We ran r²SCAN+U on Cs2CaPu3O12 (space group P-1) and found that its distance to the convex hull is 38 meV per atom and its mass density is 6.04 g/cm3.
When Mn2Pd7Au3 (space group Fmmm) is calculated with r2SCAN, the heat of formation is -0.29 eV/atom.
We ran r2SCAN on YRhPt (space group Imma) and found that its Y 4d projected DOS at the Fermi level (states/eV per Y atom) is 0.57, its Rh 4d projected DOS at the Fermi level (states/eV per Rh atom) is 0.84 and its Pt 5d projected DOS at the Fermi level (states/eV per Pt atom) is 0.47.
We ran r2SCAN on La2Zr3Si4 (space group P2_1/c) and found that its plasma frequency is 1.93 eV, its Fermi velocity v_F (rms) is 2.13 ×10⁵ m/s, its λ × ρ_0 is 30.4 ×10⁻¹⁶ Ω m², its ω_p,min is 1.84 eV, its ω_p,max is 2.02 eV and its ρ_0λ along the best axis is 29.3 ×10⁻¹⁶ Ω m².
We ran r²SCAN shifted to the HSE06 gap on CdV2O6 (space group C2/m) and found that its absorption threshold for vertical transitions at α = 1 μm⁻¹ is 4.26 eV, its calculated optical absorption onset relative to E_g is 0.12 eV, its absorption threshold for vertical transitions at α = 10 μm⁻¹ is 4.46 eV, its 589 nm absorption coefficient due to k-conserving transitions is 0.00 per μm and its ideal solar conversion efficiency of a 0.5 micron thick PV cell without phonon-assisted absorption is 0.0 %.
When Ca2AlGe2 (space group C2/m) is calculated with r2SCAN, the interband ε_2 at 0.5 eV is 25, the interband ε_2 at 0.75 eV is 25, the interband ε_2 at 1 eV is 18, the interband ε_2 at 1.25 eV is 16, the interband ε_2 at 1.5 eV is 13 and the interband ε_2 at 2 eV is 18.
We ran r2SCAN on SrCuN (space group C2/c) and found that its B/G is 2.02, its longitudinal acoustic velocity is 4.73 km/s, its shear wave velocity is 2.58 km/s, its Debye-averaged speed of sound is 2.88 km/s, its T_Debye is 327 K and its minimum lattice thermal conductivity is 0.80 W/(m·K).
We ran r2SCAN on LaAcNpN4 (space group I4mm) and found that its heat of formation is -1.51 eV/atom.
When C3H19NNa2O12P2 (space group P-1) is calculated with r²SCAN+rVV10 shifted to the HSE06 gap, the n (λ = 589 nm, E at 40° to b) is 1.56, the index of refraction at 589 nm for light polarized 18° from the c-axis is 1.57 and the n(589 nm) at 22° from the a axis is 1.58.
We ran r2SCAN on Fe3PdP8 (space group P2/m) and found that its d(log moment)/d(log volume) is 2.30 and its bulk modulus under hydrostatic loading is 162 GPa.
When Mg6Pd5Sn (space group Immm) is calculated with r2SCAN (remark: metallic, and in good metals electrons carry most of the heat), the B/G is 3.17, the longitudinal acoustic velocity is 4.46 km/s, the shear wave velocity is 2.10 km/s, the Debye-averaged speed of sound is 2.37 km/s, the T_Debye is 276 K and the minimum lattice thermal conductivity is 0.74 W/(m·K).
When Ca3Mg2Cu2Sb4 (space group P-3m1) is calculated with r²SCAN+rVV10, the shortest Cu–Sb bond length is 2.60 Å, the shortest Mg–Sb bond length is 2.78 Å and the shortest Ca–Sb bond length is 3.21 Å.
When Na3Ca2EuBiSb2 (space group Amm2) is calculated with HSE06, the calculated smallest direct band-gap energy E_g,dir is 1.09 eV.
When V4W3Ru (space group Pmmm) is calculated with r2SCAN, the V 3d projected DOS at the Fermi level (states/eV per V atom) is 0.40, the W 5d projected DOS at the Fermi level (states/eV per W atom) is 0.30 and the Ru 4d projected DOS at the Fermi level (states/eV per Ru atom) is 0.25.
We ran r2SCAN on Sr3LaNb3O12 (space group R3) and found that its rate of change of the band gap with pressure is 10.1 meV/GPa, its calculated V(dE_g/dV) is -1.26 eV, its calculated direct band gap deformation potential ∂E_g,dir/∂ln V is -1.61 eV and its bulk modulus under hydrostatic loading is 125 GPa.
We ran r2SCAN on RbTlGeO3 (space group P-1) and found that its V_zz(Ge) is 12.6 ×10²¹ V/m², its EFG asymmetry (Ge) is 0.71, its abs(C_Q) for Ge is 59.7 MHz and its highest NQR transition frequency for Ge is 9.54 MHz.
We ran r2SCAN on CaAu2Ga2 (space group P4/nmm) and found that its plasma frequency is 5.41 eV, its Fermi velocity v_F (rms) is 7.91 ×10⁵ m/s, its λ × ρ_0 is 13.7 ×10⁻¹⁶ Ω m², its ω_p,min is 3.13 eV, its ω_p,max is 6.25 eV and its ρ_0λ along the best axis is 10.2 ×10⁻¹⁶ Ω m².
We ran r2SCAN on BaSrSn4 (space group F-43m) and found that its heat of formation is -0.52 eV/atom.
We ran r2SCAN on MgMnRuGa (space group F-43m) and found that its heat of formation is -0.22 eV/atom.
When HfTi4Zn (space group P4/mmm) is calculated with r2SCAN, the bare conduction-electron plasma energy E_p is 3.83 eV, the smallest principal value of unscreened ħω_p is 3.24 eV, the energy of the lowest plasmon mode is 16.75 eV, the −ε_1/ε_2 at 633 nm is 0.24, the fraction of incident sunlight absorbed by an opaque specimen is 41 % and the VLT (10 nm film) is 27 %.
When C21H15NO8 (space group P1) is calculated with r²SCAN+rVV10 shifted to the HSE06 gap, the n_∞ is 1.83, the ε_∞ is 3.33, the refractive index at a wavelength of 589 nm is 1.90, the birefringence in the long-wavelength limit is 0.530, the Δn(589 nm) is 0.634 and the Abbe number V_d is 14.
When Nb2FeCo9 (space group P4/mmm) is calculated with r2SCAN, the interband ε_2 at 0.5 eV is 50, the interband ε_2 at 0.75 eV is 54, the interband ε_2 at 1 eV is 50, the interband ε_2 at 1.25 eV is 52, the interband ε_2 at 1.5 eV is 46 and the interband ε_2 at 2 eV is 41.
We ran r2SCAN on MgHfAu6 (space group C2/m) and found that its abs(C_Q) for Hf is 418 MHz and its highest NQR transition frequency for Hf is 83.7 MHz.
We ran r²SCAN+rVV10 on Ba4Bi2O (space group I4mm) and found that its modulus of rigidity is 20.1 GPa, its modulus of elasticity is 50.4 GPa, its transverse contraction ratio is 0.25, its mass density is 6.29 g/cm3, its bulk modulus under hydrostatic loading is 33.9 GPa and its universal elastic anisotropy index is 0.18.